Calculated properties

- gaseous AlCl3(PMe3), name: trichloro(trimethylphosphine)aluminium: G0W0@ωB97X-D3(BJ)//ωB97X-D3(BJ) (remark: not checked against measurements) ionisation energy of occupied level 2, counted from the highest, degenerate levels grouped 10.9 eV, ionisation energy of occupied level 3, counted from the highest, degenerate levels grouped 11.3 eV, ionisation energy of occupied level 4, counted from the highest, degenerate levels grouped 11.6 eV, ionisation energy of occupied level 5, counted from the highest, degenerate levels grouped 12.4 eV, ionisation energy of occupied level 6, counted from the highest, degenerate levels grouped 12.8 eV, ionisation energy of occupied level 7, counted from the highest, degenerate levels grouped 13.3 eV
- gaseous InCl2(NEt2), name: dichloro(diethylamido)indium: G0W0@ωB97X-D3(BJ)//ωB97X-D3(BJ) (remark: not checked against measurements) ionisation energy of occupied level 2, counted from the highest, degenerate levels grouped 11.2 eV, ionisation energy of occupied level 3, counted from the highest, degenerate levels grouped 11.4 eV, ionisation energy of occupied level 4, counted from the highest, degenerate levels grouped 11.9 eV, ionisation energy of occupied level 5, counted from the highest, degenerate levels grouped 12.2 eV, ionisation energy of occupied level 6, counted from the highest, degenerate levels grouped 12.6 eV, ionisation energy of occupied level 7, counted from the highest, degenerate levels grouped 13.0 eV
- gaseous GaCl2Br, name: bromodichlorogallium: G0W0@ωB97X-D3(BJ)//ωB97X-D3(BJ) (remark: not checked against measurements) ionisation energy of occupied level 2, counted from the highest, degenerate levels grouped 12.2 eV, ionisation energy of occupied level 3, counted from the highest, degenerate levels grouped 12.3 eV, ionisation energy of occupied level 4, counted from the highest, degenerate levels grouped 12.9 eV, ionisation energy of occupied level 5, counted from the highest, degenerate levels grouped 13.5 eV, ionisation energy of occupied level 6, counted from the highest, degenerate levels grouped 13.8 eV, ionisation energy of occupied level 7, counted from the highest, degenerate levels grouped 16.2 eV
- gaseous AlCl2(NSi2H6), name: dichloro(disilylamido)aluminium: G0W0@ωB97X-D3(BJ)//ωB97X-D3(BJ) (remark: not checked against measurements) ionisation energy of occupied level 2, counted from the highest, degenerate levels grouped 11.9 eV, ionisation energy of occupied level 3, counted from the highest, degenerate levels grouped 12.3 eV, ionisation energy of occupied level 4, counted from the highest, degenerate levels grouped 12.5 eV, ionisation energy of occupied level 5, counted from the highest, degenerate levels grouped 12.8 eV, ionisation energy of occupied level 6, counted from the highest, degenerate levels grouped 12.8 eV, ionisation energy of occupied level 7, counted from the highest, degenerate levels grouped 13.4 eV
- gaseous Sn(OH)4, name: tetrahydroxotin: G0W0@ωB97X-D3(BJ)//ωB97X-D3(BJ) (remark: not checked against measurements) ionisation energy of occupied level 2, counted from the highest, degenerate levels grouped 12.4 eV, ionisation energy of occupied level 3, counted from the highest, degenerate levels grouped 13.1 eV, ionisation energy of occupied level 4, counted from the highest, degenerate levels grouped 13.4 eV, ionisation energy of occupied level 5, counted from the highest, degenerate levels grouped 14.2 eV, ionisation energy of occupied level 6, counted from the highest, degenerate levels grouped 17.0 eV, ionisation energy of occupied level 7, counted from the highest, degenerate levels grouped 18.8 eV
- gaseous AlMe(PH3), name: methyl(phosphine)aluminium: G0W0@ωB97X-D3(BJ)//ωB97X-D3(BJ) (remark: not checked against measurements) ionisation energy of occupied level 2, counted from the highest, degenerate levels grouped 10.4 eV, ionisation energy of occupied level 3, counted from the highest, degenerate levels grouped 12.4 eV, ionisation energy of occupied level 4, counted from the highest, degenerate levels grouped 13.4 eV, ionisation energy of occupied level 5, counted from the highest, degenerate levels grouped 14.4 eV, ionisation energy of occupied level 6, counted from the highest, degenerate levels grouped 21.4 eV, ionisation energy of occupied level 7, counted from the highest, degenerate levels grouped 21.6 eV
- gaseous AlCl3(SMe2), name: trichloro(dimethyl sulfide)aluminium: G0W0@ωB97X-D3(BJ)//ωB97X-D3(BJ) (remark: not checked against measurements) ionisation energy of occupied level 2, counted from the highest, degenerate levels grouped 11.1 eV, ionisation energy of occupied level 3, counted from the highest, degenerate levels grouped 11.5 eV, ionisation energy of occupied level 4, counted from the highest, degenerate levels grouped 11.8 eV, ionisation energy of occupied level 5, counted from the highest, degenerate levels grouped 12.1 eV, ionisation energy of occupied level 6, counted from the highest, degenerate levels grouped 13.0 eV, ionisation energy of occupied level 7, counted from the highest, degenerate levels grouped 13.5 eV
- gaseous SnMe3(OMe), name: methoxotrimethyltin: G0W0@ωB97X-D3(BJ)//ωB97X-D3(BJ) (remark: not checked against measurements) ionisation energy of occupied level 2, counted from the highest, degenerate levels grouped 10.1 eV, ionisation energy of occupied level 3, counted from the highest, degenerate levels grouped 10.7 eV, ionisation energy of occupied level 4, counted from the highest, degenerate levels grouped 13.4 eV, ionisation energy of occupied level 5, counted from the highest, degenerate levels grouped 14.1 eV, ionisation energy of occupied level 6, counted from the highest, degenerate levels grouped 14.3 eV, ionisation energy of occupied level 7, counted from the highest, degenerate levels grouped 14.6 eV
- gaseous SnF4(OMe2), name: (dimethyl ether)tetrafluorotin: G0W0@ωB97X-D3(BJ)//ωB97X-D3(BJ) (remark: not checked against measurements) ionisation energy of occupied level 2, counted from the highest, degenerate levels grouped 14.2 eV, ionisation energy of occupied level 3, counted from the highest, degenerate levels grouped 14.2 eV, ionisation energy of occupied level 4, counted from the highest, degenerate levels grouped 14.5 eV, ionisation energy of occupied level 5, counted from the highest, degenerate levels grouped 14.6 eV, ionisation energy of occupied level 6, counted from the highest, degenerate levels grouped 14.9 eV, ionisation energy of occupied level 7, counted from the highest, degenerate levels grouped 15.5 eV
- gaseous TeO2Cl2, name: dichlorodioxotellurium: G0W0@ωB97X-D3(BJ)//ωB97X-D3(BJ) (remark: not checked against measurements) ionisation energy of occupied level 2, counted from the highest, degenerate levels grouped 12.4 eV, ionisation energy of occupied level 3, counted from the highest, degenerate levels grouped 13.2 eV, ionisation energy of occupied level 4, counted from the highest, degenerate levels grouped 13.3 eV, ionisation energy of occupied level 5, counted from the highest, degenerate levels grouped 13.7 eV, ionisation energy of occupied level 6, counted from the highest, degenerate levels grouped 15.0 eV, ionisation energy of occupied level 7, counted from the highest, degenerate levels grouped 15.6 eV
- gaseous SbCl2(SH), name: dichloro(sulfanyl)antimony: G0W0@ωB97X-D3(BJ)//ωB97X-D3(BJ) (remark: not checked against measurements) ionisation energy of occupied level 2, counted from the highest, degenerate levels grouped 10.3 eV, ionisation energy of occupied level 3, counted from the highest, degenerate levels grouped 11.7 eV, ionisation energy of occupied level 4, counted from the highest, degenerate levels grouped 12.1 eV, ionisation energy of occupied level 5, counted from the highest, degenerate levels grouped 12.7 eV, ionisation energy of occupied level 6, counted from the highest, degenerate levels grouped 13.1 eV, ionisation energy of occupied level 7, counted from the highest, degenerate levels grouped 13.8 eV
- gaseous GaFI2, name: fluorodiiodogallium: G0W0@ωB97X-D3(BJ)//ωB97X-D3(BJ) (remark: not checked against measurements) ionisation energy of occupied level 2, counted from the highest, degenerate levels grouped 10.7 eV, ionisation energy of occupied level 3, counted from the highest, degenerate levels grouped 10.9 eV, ionisation energy of occupied level 4, counted from the highest, degenerate levels grouped 11.6 eV, ionisation energy of occupied level 5, counted from the highest, degenerate levels grouped 13.5 eV, ionisation energy of occupied level 6, counted from the highest, degenerate levels grouped 14.5 eV, ionisation energy of occupied level 7, counted from the highest, degenerate levels grouped 16.3 eV
- gaseous GaF2(OH), name: difluoro(hydroxo)gallium: G0W0@ωB97X-D3(BJ)//ωB97X-D3(BJ) (remark: not checked against measurements) ionisation energy of occupied level 2, counted from the highest, degenerate levels grouped 13.6 eV, ionisation energy of occupied level 3, counted from the highest, degenerate levels grouped 14.8 eV, ionisation energy of occupied level 4, counted from the highest, degenerate levels grouped 15.3 eV, ionisation energy of occupied level 5, counted from the highest, degenerate levels grouped 15.8 eV, ionisation energy of occupied level 6, counted from the highest, degenerate levels grouped 16.9 eV, ionisation energy of occupied level 7, counted from the highest, degenerate levels grouped 18.4 eV
- gaseous AlBr3(CO), name: tribromo(carbonyl)aluminium: G0W0@ωB97X-D3(BJ)//ωB97X-D3(BJ) (remark: not checked against measurements) ionisation energy of occupied level 2, counted from the highest, degenerate levels grouped 11.2 eV, ionisation energy of occupied level 3, counted from the highest, degenerate levels grouped 11.3 eV, ionisation energy of occupied level 4, counted from the highest, degenerate levels grouped 12.7 eV, ionisation energy of occupied level 5, counted from the highest, degenerate levels grouped 14.1 eV, ionisation energy of occupied level 6, counted from the highest, degenerate levels grouped 17.9 eV, ionisation energy of occupied level 7, counted from the highest, degenerate levels grouped 18.7 eV
- gaseous In(allyl)3, name: tris(allyl)indium: G0W0@ωB97X-D3(BJ)//ωB97X-D3(BJ) (remark: not checked against measurements) ionisation energy of occupied level 2, counted from the highest, degenerate levels grouped 9.5 eV, ionisation energy of occupied level 3, counted from the highest, degenerate levels grouped 11.0 eV, ionisation energy of occupied level 4, counted from the highest, degenerate levels grouped 12.4 eV, ionisation energy of occupied level 5, counted from the highest, degenerate levels grouped 13.1 eV, ionisation energy of occupied level 6, counted from the highest, degenerate levels grouped 13.8 eV, ionisation energy of occupied level 7, counted from the highest, degenerate levels grouped 14.4 eV
- gaseous Al2Me6, name: trimethylaluminium dimer: G0W0@ωB97X-D3(BJ)//ωB97X-D3(BJ) (remark: not checked against measurements) ionisation energy of occupied level 2, counted from the highest, degenerate levels grouped 10.6 eV, ionisation energy of occupied level 3, counted from the highest, degenerate levels grouped 11.3 eV, ionisation energy of occupied level 4, counted from the highest, degenerate levels grouped 13.3 eV, ionisation energy of occupied level 5, counted from the highest, degenerate levels grouped 13.6 eV, ionisation energy of occupied level 6, counted from the highest, degenerate levels grouped 13.8 eV, ionisation energy of occupied level 7, counted from the highest, degenerate levels grouped 14.7 eV
- gaseous Mg(SiMe3)Cl, name: chloro(trimethylsilyl)magnesium: G0W0@ωB97X-D3(BJ)//ωB97X-D3(BJ) (remark: not checked against measurements) ionisation energy of occupied level 2, counted from the highest, degenerate levels grouped 10.9 eV, ionisation energy of occupied level 3, counted from the highest, degenerate levels grouped 11.1 eV, ionisation energy of occupied level 4, counted from the highest, degenerate levels grouped 12.3 eV, ionisation energy of occupied level 5, counted from the highest, degenerate levels grouped 13.8 eV, ionisation energy of occupied level 6, counted from the highest, degenerate levels grouped 14.5 eV, ionisation energy of occupied level 7, counted from the highest, degenerate levels grouped 15.5 eV
- gaseous SnF4(NHMe2), name: (dimethylamine)tetrafluorotin: G0W0@ωB97X-D3(BJ)//ωB97X-D3(BJ) (remark: not checked against measurements) ionisation energy of occupied level 2, counted from the highest, degenerate levels grouped 13.9 eV, ionisation energy of occupied level 3, counted from the highest, degenerate levels grouped 14.2 eV, ionisation energy of occupied level 4, counted from the highest, degenerate levels grouped 14.5 eV, ionisation energy of occupied level 5, counted from the highest, degenerate levels grouped 14.6 eV, ionisation energy of occupied level 6, counted from the highest, degenerate levels grouped 15.0 eV, ionisation energy of occupied level 7, counted from the highest, degenerate levels grouped 15.0 eV
- gaseous InH2Me, name: dihydrido(methyl)indium: G0W0@ωB97X-D3(BJ)//ωB97X-D3(BJ) (remark: not checked against measurements) ionisation energy of occupied level 2, counted from the highest, degenerate levels grouped 10.4 eV, ionisation energy of occupied level 3, counted from the highest, degenerate levels grouped 14.0 eV, ionisation energy of occupied level 4, counted from the highest, degenerate levels grouped 14.1 eV, ionisation energy of occupied level 5, counted from the highest, degenerate levels grouped 21.8 eV, ionisation energy of occupied level 6, counted from the highest, degenerate levels grouped 24.3 eV, ionisation energy of occupied level 7, counted from the highest, degenerate levels grouped 24.7 eV